1. a-InGaZnO4 at a low density of 5.53 g/cm³, O atom (bonded to 1 In and 2 Zn; 3.50 Å from the defect) at an O vacancy holding one H (charge +1; as H on metal; the missing O was bonded to 1 Ga and 3 Zn; nearest metals Ga at 1.9 Å, Zn at 2.1 Å, Zn at 2.7 Å, Zn at 3.3 Å and Zn at 3.4 Å): HSE06 on r²SCAN geometries (remark: such values missed their lab check; a learned potential made the glass) C_Q (e²qQ/h) of ¹⁷O 3.66 MHz
2. amorphous In-Ga-Zn oxide (In:Ga:Zn = 1:1:4), O atom (bonded to 1 Ga and 3 Zn; 2.97 Å from the defect) at an O vacancy holding two H (charge +2; as one H on metal and a hydroxyl; the missing O was bonded to 4 Zn; nearest metals Zn at 2.0 Å, Zn at 2.3 Å, Zn at 2.3 Å, Zn at 2.3 Å and Zn at 3.5 Å): LAK on r²SCAN geometries (remark: such values missed their lab check; a learned potential made the glass; the sign means little, as η is near 1) C_Q (e²qQ/h) of ¹⁷O 2.31 MHz
3. a-InGaZnO (In:Ga:Zn = 1:3:2), O atom (bonded to 1 In and 2 Ga; 2.59 Å from the defect) at interstitial H (charge -1; as a hydroxyl; nearest metals Ga at 2.4 Å, Ga at 2.5 Å, Ga at 2.5 Å, Ga at 2.7 Å and In at 3.3 Å): LAK on r²SCAN geometries (remark: such values missed their lab check; a learned potential made the glass; it may ionize in a larger cell; metals trap two of the electrons, and in HSE06 such forms are almost never as stable as charge +1) C_Q (e²qQ/h) of ¹⁷O 5.04 MHz
4. amorphous In-Ga oxide (In:Ga = 3:1), O atom (bonded to 3 In; to 4 In without the defect; 2.69 Å from the defect) at an O vacancy holding one H (charge +1; as H on metal; the missing O was bonded to 3 In and 1 Ga; nearest metals In at 2.1 Å, In at 2.4 Å, In at 2.5 Å, Ga at 3.2 Å and Ga at 3.4 Å): HSE06 on r²SCAN geometries (remark: such values missed their lab check; a learned potential made the glass; includes a lasting rearrangement of the glass) C_Q (e²qQ/h) of ¹⁷O 5.20 MHz
5. a-InGaZnO (In:Ga:Zn = 4:1:1), O atom (bonded to 4 In; 3.38 Å from the defect) at interstitial H (charge -1; as H on metal; nearest metals In at 1.8 Å, In at 1.9 Å, Zn at 3.1 Å, In at 3.3 Å and Ga at 3.3 Å): LAK on r²SCAN geometries (remark: such values missed their lab check; a learned potential made the glass; usually not the lowest form at this charge; the sign means little, as η is near 1) C_Q (e²qQ/h) of ¹⁷O 2.17 MHz
6. a-InGaZnO (In:Ga:Zn = 1:1:2), O atom (bonded to 2 Ga and 1 Zn; 2.65 Å from the defect) at interstitial H (charge +1; as a hydroxyl; nearest metals Ga at 2.4 Å, Zn at 2.6 Å, Zn at 2.8 Å, Ga at 2.8 Å and In at 3.0 Å): HSE06 on r²SCAN geometries (remark: such values missed their lab check; a learned potential made the glass) C_Q (e²qQ/h) of ¹⁷O 5.86 MHz
7. a-InGaZnO (In:Ga:Zn = 2:2:1), O atom (bonded to 2 In and 2 Ga; 2.44 Å from the defect) at interstitial H (charge +1; as a hydroxyl; nearest metals Ga at 2.3 Å, Ga at 2.4 Å, Ga at 2.6 Å, Zn at 2.7 Å and In at 2.7 Å): LAK on r²SCAN geometries (remark: such values missed their lab check; a learned potential made the glass) C_Q (e²qQ/h) of ¹⁷O -2.62 MHz
8. amorphous In-Ga oxide (In:Ga = 1:1), O atom (bonded to 2 In and 1 Ga at 1.88 to 2.09 Å), defect-free, quenched sample 1: LAK on r²SCAN geometries (remark: such values missed their lab check; a learned potential made the glass; the sign means little, as η is near 1) C_Q (e²qQ/h) of ¹⁷O 4.52 MHz
9. amorphous oxide of Ga and Zn in the atomic ratio 1:1, O atom (bonded to 2 Ga and 1 Zn at 1.82 to 2.00 Å), no defects, quench #2: r²SCAN with semicore states (remark: such values missed their lab check; a learned potential made the glass) C_Q (e²qQ/h) of ¹⁷O 4.73 MHz
10. amorphous In-Zn oxide (In:Zn = 5:1), O atom (bonded to 4 In; 3.03 Å from the defect) (the higher in coupling of 2 such) at an O vacancy holding one H (charge +1; as H on metal; the missing O was bonded to 3 In and 1 Zn; nearest metals In at 2.0 Å, Zn at 2.5 Å, In at 2.6 Å, In at 2.8 Å and In at 3.0 Å): r²SCAN (remark: such values missed their lab check; a learned potential made the glass) C_Q (e²qQ/h) of ¹⁷O 2.35 MHz, quadrupole asymmetry parameter η 0.55
11. a-InGaZnO (In:Ga:Zn = 4:2:3), O atom (bonded to 1 In, 1 Ga and 1 Zn; 3.80 Å from the defect) at interstitial H (charge -1; as H on metal; nearest metals In at 2.0 Å, In at 2.0 Å, In at 2.3 Å, Zn at 3.0 Å and Zn at 3.0 Å): LAK on r²SCAN geometries (remark: such values missed their lab check; a learned potential made the glass; usually not the lowest form at this charge; includes a lasting rearrangement of the glass) C_Q (e²qQ/h) of ¹⁷O 4.18 MHz
12. a-InGaZnO (In:Ga:Zn = 3:1:2), O atom (bonded to 4 In; 2.70 Å from the defect) at interstitial H (charge -1; as a hydroxyl; nearest metals In at 2.3 Å, In at 2.4 Å, In at 2.4 Å, In at 2.8 Å and In at 2.9 Å): r²SCAN (remark: such values missed their lab check; a learned potential made the glass; it may ionize in a larger cell; metals trap two of the electrons, and in HSE06 such forms are almost never as stable as charge +1) C_Q (e²qQ/h) of ¹⁷O -1.20 MHz, quadrupole asymmetry parameter η 0.43